Computed values

Hf₄MnOs₂Ir (P4/mmm) by DFT (r2SCAN) -> cell volume per atom 16.8 Å3/atom
KTlAl₂As₄S₁₀ (P1) by DFT (r2SCAN) -> cell volume per atom 25.7 Å3/atom
KTcO₃ (Cmmm) by DFT (r2SCAN) -> cell volume per atom 12.6 Å3/atom
CoAl32N31 (P-43m) by DFT (r2SCAN) -> cell volume per atom 10.6 Å3/atom
Zn₂GaPN₄ (I4̄) by DFT (r2SCAN) -> cell volume per atom 10.6 Å3/atom
Na₃Ge₃TaSi₂O₁₄ (P321) by DFT (r2SCAN) -> cell volume per atom 12.5 Å3/atom
W₆Al₂C₅ (P6₃/mmc) by DFT (r2SCAN) -> cell volume per atom 11.8 Å3/atom
Tb6Zr6N11 (Cm) by DFT (r2SCAN) -> cell volume per atom 13.9 Å3/atom
Tl₂NbSe₂ (R3m) by r²SCAN+rVV10 -> cell volume per atom 25.4 Å3/atom
Hf₃HgB₄Bi (P3m1) by DFT (PBEsol) -> cell volume per atom 14.3 Å3/atom
MgAl₄As₄Te (Cmc2₁) by r²SCAN+rVV10 -> cell volume per atom 24.4 Å3/atom
B₁₃C₃N₁₂ (P3̄m1) by DFT (r2SCAN) -> cell volume per atom 9.5 Å3/atom